Computed values

formula & system & theory & remark & result \\
\hline
amorphous InGaZnO4 (cooled at 3 K/ps) & In atom (bonded to 6 O; 3.59 Å from the defect) at an O vacancy (charge +2; the missing O was bonded to 1 In, 1 Ga and 1 Zn; nearest metals Zn at 2.2 Å, Ga at 2.5 Å, In at 2.7 Å, Ga at 3.2 Å and In at 3.4 Å) & LAK on r2SCAN geometries & such values missed their lab check, which had only other elements; a learned potential made the glass & quadrupole coupling C_Q of ¹¹⁵In 161 MHz \\
amorphous indium gallium zinc oxide with an atomic ratio of In:Ga:Zn = 2:1:1 & In atom (bonded to 5 O at 2.02 to 2.17 Å), quenched sample no. 2, free of defects & DFT-r2SCAN & such values missed their lab check, which had only other elements; a learned potential made the glass & quadrupole coupling C_Q of ¹¹⁵In -259 MHz; field-gradient asymmetry η 0.85 \\